Formula  System  Method  Remark  ΔG_ads (harmonic approximation, 200 °C, 10 Pa) [eV]  ΔG_ads (harmonic approximation, 300 °C, 10 Pa) [eV]  ΔG_ads (harmonic approximation, 400 °C, 10 Pa) [eV]
CH2CHCHCH2 on the (10-15) surface of ruthenium  -  rev-vdW-DF2  this method missed its lab check on binding energies  -1.84  -1.56  -1.29
Mo(C6H6)(CO)3 adsorbed on Mo(110)  -  RPBE//rev-vdW-DF2  the same calculation in rev-vdW-DF2 missed its lab check on binding energies  -1.12  -0.78  -0.45
Ti(CH3CH(CH3)O)4 adsorbate on the Al-terminated Al3Ti(110) slab  -  r2SCAN+rVV10//rev-vdW-DF2  the same calculation in rev-vdW-DF2 missed its lab check on binding energies  -1.57  -1.18  -0.79
Ti(N(CH3)2)4 adsorbed on Si/Ti-terminated C54-TiSi2(131) (axes a < b < c)  -  optB88-vdW//rev-vdW-DF2  the same calculation in rev-vdW-DF2 missed its lab check on binding energies; some starts fell apart, so it may be short-lived  -0.85  -0.44  -0.04
SiH2F2* on Si-terminated IrSi(011) (setting with b < a < c)  -  rev-vdW-DF2  this method missed its lab check on binding energies; some starts fell apart, so it may be short-lived  0.81  1.03  1.24
CH2CHCHCHCCH/θ-CuAl2(001) (Al-terminated)  -  RPBE//rev-vdW-DF2  the same calculation in rev-vdW-DF2 missed its lab check on binding energies  -0.34  0.00  0.32
CH3NCH2 adsorbed on Si-terminated PtSi(011) (axes b < a < c)  -  RPBE//rev-vdW-DF2  the same calculation in rev-vdW-DF2 missed its lab check on binding energies  0.02  0.29  0.55
WOF4 on Si-terminated tetragonal WSi2(112)  -  optB88-vdW//rev-vdW-DF2  the same calculation in rev-vdW-DF2 missed its lab check on binding energies  0.54  0.78  1.02
Al(C2H5)I2 adsorbed on Al-terminated γ-TiAl(110)  -  rev-vdW-DF2  this method missed its lab check on binding energies; some starts fell apart, so it may be short-lived  -0.57  -0.29  -0.01
AlF3 adsorbed on Al/Ir-terminated IrAl(110)  -  r2SCAN+rVV10//rev-vdW-DF2  the same calculation in rev-vdW-DF2 missed its lab check on binding energies  -1.18  -0.92  -0.66
NHNH adsorbed on Ni(111)  -  RPBE//rev-vdW-DF2  the same calculation in rev-vdW-DF2 missed its lab check on binding energies  0.34  0.60  0.86
Mo/N-terminated β-Mo2N(001) with adsorbed MoCl4  -  optB88-vdW//rev-vdW-DF2  the same calculation in rev-vdW-DF2 missed its lab check on binding energies  -4.50  -4.20  -3.90
CH3CHCHC(CH3)O adsorbed on Al/Sc-terminated Al3Sc(111)  -  optB88-vdW//rev-vdW-DF2  the same calculation in rev-vdW-DF2 missed its lab check on binding energies  -0.85  -0.55  -0.26
AlH2(CH3O)(ads) on Al3Ta(110) with Al termination  -  RPBE//rev-vdW-DF2  the same calculation in rev-vdW-DF2 missed its lab check on binding energies  -0.48  -0.21  0.06
SiCl2 adsorbed on Sc/Si-terminated ScSi(010) (axes c < a < b)  -  r2SCAN+rVV10//rev-vdW-DF2  the same calculation in rev-vdW-DF2 missed its lab check on binding energies  -2.16  -1.91  -1.66
Ru(dmbd)(CO)3 adsorbed on Al-terminated RuAl(100)  dmbd: 2,3-dimethylbutadiene  r2SCAN+rVV10//rev-vdW-DF2  the same calculation in rev-vdW-DF2 missed its lab check on binding energies  0.29  0.61  0.93
atomic F adsorbed on N-terminated ε-TaN(10-11)  -  rev-vdW-DF2  this method missed its lab check on binding energies  -5.25  -5.05  -4.84
HF on the (211) surface of iridium  -  optB88-vdW//rev-vdW-DF2  the same calculation in rev-vdW-DF2 missed its lab check on binding energies  0.65  0.84  1.03
Ni(PF3)4 adsorbed on Ni-terminated δ-Ni2Si(100) (axes b < a < c)  -  optB88-vdW//rev-vdW-DF2  the same calculation in rev-vdW-DF2 missed its lab check on binding energies; some starts fell apart, so it may be short-lived  0.60  0.88  1.15
CH3NCH2 on Si-terminated HfSi(210) (b < c < a setting)  -  optB88-vdW//rev-vdW-DF2  the same calculation in rev-vdW-DF2 missed its lab check on binding energies  -0.29  -0.01  0.26
SiBr2 adsorbed on Si-terminated Mo3Si(110)  -  rev-vdW-DF2  this method missed its lab check on binding energies; some starts fell apart, so it may be short-lived  -1.16  -0.90  -0.63
CH2CHCCH adsorbed on Rh(211)  -  rev-vdW-DF2  this method missed its lab check on binding energies  -2.46  -2.15  -1.85
Mo((CH3)3CN)2(N(CH3)2)2 adsorbed on Mo/Si-terminated tetragonal MoSi2(110)  -  r2SCAN+rVV10//rev-vdW-DF2  the same calculation in rev-vdW-DF2 missed its lab check on binding energies  -1.35  -0.94  -0.53
cyclic CH(SiI3)CHCHCHCH adsorbed on Si-terminated TaSi2(10-12)  -  optB88-vdW//rev-vdW-DF2  the same calculation in rev-vdW-DF2 missed its lab check on binding energies  0.12  0.45  0.78
Al(CH3CH(CH2)CH3)2(EtCp) adsorbed on Al/Ni-terminated NiAl(110)  -  optB88-vdW//rev-vdW-DF2  the same calculation in rev-vdW-DF2 missed its lab check on binding energies; some starts fell apart, so it may be short-lived  0.06  0.37  0.68
c-CH2CH2CH2CHCH on CoAl(110) with mixed Al/Co termination  -  r2SCAN+rVV10//rev-vdW-DF2  the same calculation in rev-vdW-DF2 missed its lab check on binding energies; the slab's lower magnetic state isn't used  -0.32  -0.04  0.23
CH3C(CH2)OH on the (111) surface of copper  -  optB88-vdW//rev-vdW-DF2  the same calculation in rev-vdW-DF2 missed its lab check on binding energies  0.53  0.77  1.01
atomic Zn adsorbate/Co(0001) system  -  optB88-vdW//rev-vdW-DF2  the same calculation in rev-vdW-DF2 missed its lab check on binding energies  -0.42  -0.22  -0.03
SiH3CH3 on MnP-type RhSi(011), Si-terminated, in the b < a < c axis setting  -  rev-vdW-DF2  this method missed its lab check on binding energies  0.63  0.85  1.08
SiCl3N(C(CH3)(NCH(CH3)2))(CH(CH3)2)* on NiSi2(111) (Si termination)  -  optB88-vdW//rev-vdW-DF2  the same calculation in rev-vdW-DF2 missed its lab check on binding energies; a lower, chelated state may have been missed  0.78  1.06  1.34
Ru(C6H6)(chd) adsorbed on Ru/Si-terminated CsCl-type RuSi(110)  chd: 1,3-cyclohexadiene  r2SCAN+rVV10//rev-vdW-DF2  the same calculation in rev-vdW-DF2 missed its lab check on binding energies  0.35  0.63  0.90
AlH2Br on the (110) surface of tungsten  -  rev-vdW-DF2  this method missed its lab check on binding energies; some starts fell apart, so it may be short-lived  -2.12  -1.87  -1.61